{"compound": "amorphous InGaZnO4 (a-InGaZnO4)", "system": "O atom (bonded to 1 In, 1 Ga and 1 Zn; 3.72 Å from the defect) at an O vacancy holding two H (charge 0; as two H on metals; the missing O was bonded to 2 In, 1 Ga and 1 Zn; nearest metals Ga at 2.1 Å, In at 2.2 Å, Zn at 2.3 Å, In at 2.5 Å and Zn at 3.2 Å)", "method": "HSE06 on r2SCAN geometries", "remark": "such values missed their lab check; a learned potential made the glass", "¹⁷O C_Q [MHz]": 5.42}